Calculated properties

| compound | system | functional | IP [eV] |
|---|---|---|---|
| anticotunnite Li2O | (001)-oriented surface | DFT (r2SCAN) | 3.96 |